formula; system; functional; remark; percolation barrier for migration, referenced to the deepest site, charge +1 [eV]
hydrogen interstitial in low-density a-InGaZnO₄ with a density of 5.24 g cm⁻³; sample average; HISS; "a learned potential made the glass; the activation energy is too high, to judge by measurements"; 1.48